intermetallic HfPt₂Au [I4/mmm], under biaxial strain of +1% in the (001) plane by r2SCAN-L => volume 17.1 Å³/atom
Li₃ReO₄ (lithium rhenium oxide) [I4̄2m] by HSEsol+SOC => volume 10.5 Å³/atom